First-principles data

SG4 predicts that a substitutional Si impurity at the Pb site in tetragonal perovskite PbTiO₃ (1 in every 8 substituted) has a substitution energy E_sub of 0.43 eV. DFT (PBEsol) gives the (110) face of V₃Cr (P4/mmm) (4.1 Å slab) an electronic density of states near the Fermi level (within about 0.2 eV) of 1.630 states/eV per atom. DFT (r2SCAN) gives a substitutional Co impurity at the Mn site in CuMn₂Se₄ (I4₁/amd) (1 in every 8 substituted) a length of lattice vector a of 7.340 angstrom, a length of lattice vector c of 10.40 angstrom, a ⟨d⟩ from the doped site to its 6 NNs of 2.423 angstrom and a relative variation of the volume per atom of -1.922 %. DFT (PBEsol) gives a (101) film of EuAgSeF (about 11 Å thick, with Te for the outermost Se) a theoretical energy band gap of 0.00 eV.